{"formula": "V₂K₂RbCsO₇", "sg": "C2/m, no. 12", "xc": "r2SCAN meta-GGA", "DOS effective mass md* of the conduction band [m₀]": 3.6, "CB effective density of states at 300 K [cm^-3]": 1.7e+20, "energy of the next conduction band above the lowest one [eV]": 0.05, "mh* [m₀]": 7.9, "hole density-of-states effective mass [m₀]": 6.1, "effective density of states in the valence band at 300 K [cm^-3]": 3.8e+20}